{"formula": "PbRb2Se2O8", "sg": "R-3m, No. 166", "case": "lattice fixed to that of K2PbSe2O8", "xc": "DSH", "calculated bandgap energy [eV]": 7.06}
{"formula": "Cd3Mg3Se5Te", "sg": "P3m1, No. 156", "xc": "DFT (r2SCAN)", "calculated bandgap energy [eV]": 1.02}
{"formula": "Mo2SiC", "sg": "Imm2, No. 44", "xc": "hybrid DFT (HSE06)", "calculated bandgap energy [eV]": 0.00}
{"formula": "TlCs4I4Cl", "sg": "I4, No. 79", "case": "uniaxially strained by +0.8% along [100]", "xc": "hybrid DFT (HSE06)", "calculated bandgap energy [eV]": 4.66}
{"formula": "Pd2Mg5Sr", "sg": "Immm, No. 71", "xc": "hybrid DFT (HSE06)", "calculated bandgap energy [eV]": 0.00}
{"formula": "orthorhombic MgSiN2", "xc": "HISS", "calculated bandgap energy [eV]": 6.49, "experimental value": "band gap 5.6 eV (X-ray emission and absorption)"}
{"formula": "PtRu2Nb", "sg": "P4/mmm, No. 123", "case": "+3.38% shear deformation between [100] and [001]", "xc": "hybrid DFT (HSE06)", "calculated bandgap energy [eV]": 0.00}
{"formula": "CdBeO2", "sg": "I-42d, No. 122", "case": "pressurized to 12 GPa", "xc": "N12-SX", "calculated bandgap energy [eV]": 3.18}
{"formula": "Cr3WSb8", "sg": "P422", "case": "-3.6% biaxial strain in the (110) plane, other dimensions held", "xc": "DFT-PBEsol", "calculated bandgap energy [eV]": 0.00}
{"formula": "ZnSr2O2ClBr", "sg": "I4mm, No. 107", "xc": "HISS", "calculated bandgap energy [eV]": 4.01}
{"formula": "FeVSb", "sg": "P63/mmc, No. 194", "case": "uniaxially strained by -3% along [1-100]", "xc": "hybrid DFT (HSE06)", "calculated bandgap energy [eV]": 0.00}
{"formula": "Ga3PdPt2Mg3", "sg": "P-62m, No. 189", "xc": "HSEsol", "calculated bandgap energy [eV]": 0.00}